DFT (PBEsol) predicts that a neutral Zn antisite on the Sc site (Zn_Sc) in Zn2ScGe (#123) (supercell of 32 atoms) has a DOS within ~0.4 eV of EF of 0.332 states/eV per atom.

DFT-LDA gives a free-standing 2D crystal of NiTeS (#156) (2-layer) (remark: doubtful) a workfunction of 4.7 eV.